DFT results

## half-Heusler TiNiSn (space group F-43m)
GGA-PBE results
E_form: -0.5 eV per atom

## ThCu2Ge2 (space group I4/mmm)
r2SCAN+SOC results
remark: doubtful: it includes the strain energy of another functional's geometry
E_form: -0.5 eV per atom

## rhombohedral HfCrCN (space group R3m)
SevenNet-l3i5 (machine-learned potential) results
remark: not the ground state
E_form: -0.7 eV per atom

## gupeiite (Fe3Si)
GGA-PBEsol results
E_form: -0.4 eV per atom
expt.: formation enthalpy -93.8 kJ/mol (298 K)

## VMo7N8 (space group P3m1)
PW91 results
remark: doubtful: it includes the strain energy of another functional's geometry
E_form: -0.5 eV per atom

## cubic AlAgCs2H6 (space group Fm-3m)
revPBE results
E_form: 0.0 eV per atom

## hexagonal Ta5Si3 (space group P63/mcm)
revPBE results
remark: doubtful: it includes the strain energy of another functional's geometry
E_form: -0.5 eV per atom
expt.: Ta5Si3 (I4/mcm): formation enthalpy -0.434 eV/atom (298 K)

## tetragonal AlIn2Sc2N5 (space group I4mm)
SCAN results
remark: doubtful: it includes the strain energy of another functional's geometry
E_form: -1.0 eV per atom